A surface Ni atom (bonded to 9 Ni, and to C of the adsorbate; 0.1 Å above the adsorbate-free surface's top heavy atom) beside the adsorbed product of the step ZnEt2 → ZnEt* + Et* on Ni(111) (clean surface) (adsorbate coverage of 1.20 per nm²) was studied in r2SCAN+rVV10 (remark: the product may have lower forms), where its d_min(Ni–Ni) equals 2.44 angstrom, its max. Ni-Ni bond distance equals 2.49 angstrom and its distance from surface Ni to the bonded C atom of the adsorbate equals 2.06 angstrom.